DFT results

HSE predicts that KBe2AlF8 (R-3m) has a computed smallest direct gap of 9.11 eV and a computed band gap including spin-orbit coupling of 8.97 eV.
HSE gives TmH3 (P-3c1) (remark: 4f levels left out) a computed smallest direct gap of 0.12 eV.
HSE gives Sr2Eu2P2O (I4/mmm) a computed smallest direct gap of 0.52 eV.
HSE predicts that NaH2SeI (Pmma) has a computed smallest direct gap of 4.58 eV, a computed band gap including spin-orbit coupling of 4.30 eV and a computed spin-orbit-corrected direct band-gap energy of 4.33 eV.
r2SCAN+rVV10 gives K2PmDySe4 (P2/m) (remark: 4f levels left out) a computed smallest direct gap of 2.17 eV.
HSE gives Sr4ZrN4 (P-1) a computed smallest direct gap of 1.88 eV and a computed band gap including spin-orbit coupling of 1.76 eV.
HSE predicts that Cs2Eu(CO3)2 (R-3m) has a computed smallest direct gap of 3.00 eV.
r²SCAN predicts that Ra2ZrSnO6 (Fm-3m) has a computed smallest direct gap of 4.45 eV and a computed band gap including spin-orbit coupling of 4.43 eV.